crystal	symmetry	method	formation energy per atom [eV atom⁻¹]
BaAgTeCl	P4/nmm	r2SCAN+rVV10	-1.7
In(SH)S	P2$_{1}$/m	r²SCAN	-0.5
Ca2HfTaN4	R-3m	r²SCAN	-1.6
CsLaHg$_{2}$Cd$_{2}$	P$\bar{3}$m1	r²SCAN	-0.3
LiYPb	F$\bar{4}$3m	r²SCAN	-0.5
Zn4TeCl6	F-43m	r2SCAN+rVV10	-1.2
Cs$_{2}$NaAlBr$_{6}$	Fm$\bar{3}$m	r2SCAN+U	-1.7
Mg$_{3}$Ag$_{12}$Cd$_{3}$Al$_{2}$	R3	r²SCAN	-0.1
MoTeBr	P$\bar{1}$	HSE06+D3	-0.4
Li3Ge	Fm-3m	PBEsol	-0.3
Na$_{2}$AgBi	Cmcm	r²SCAN	-0.4
NaMgPO$_{4}$	Pc	r2SCAN+rVV10	-2.7